antiperovskite Mn3SnN(100), MnSn termination above Mn2N and, on the other side, Mn2N termination above MnSn
functional: DFT (r2SCAN)
mean E_surf: 1.00 J m-2
mean direction-averaged surface stress (tensile positive): 2.0 N/m

tetragonal BaWO4, point defect F_O
functional: hybrid DFT (HSE06)
ε(+/0) − Ev: 4.23 eV
Ec − ε(+/0): 2.09 eV
ε(0/-) − Ev: 5.11 eV
Ec − ε(0/-): 1.21 eV

tetragonal Nb4CuSi(001) (P4/mcc), half a plane of CuSi termination above 4 Nb
functional: DFT (r2SCAN)
specific surface energy: 2.54 J m-2

DyZnPO (R-3m), (10-11) surface, ending in Zn over P and O, from the bulk band edges
functional: DFT (r2SCAN)
remark: 4f levels left out
valence band maximum below the vacuum level: 3.89 eV